DFT results

At the PBEsol level, B substituting for Si at the metastable form of the coincidence interface of C54 TiSi2(001) with N-terminated TiN(111) (one solute atom per 1.38 nm², matched at 7:19 surface cells, rotated by 4.2°, TiN strained by -3.1% and -3.6%, with a the shortest axis and c the longest) (remark: not checked against measurements; an idealized interface, with no sites tried inside the TiN; the clean interface may be only metastable; the solute relaxes over 1 Å off that site) shows a segregation energy from a substitutional site in bulk TiSi2 (negative if bound) (most stable site) of -1.24 eV.